First-principles data

Formula  Case  Method  Remark  Mixing energy relative to isostructural SnSe₂ and SnS₂ sheets [meV per atom]
Sn₂SeS₃  ultrathin sheet  DFT (PBE)  doubtful: the cell and its end members may not have kept one structure  4.328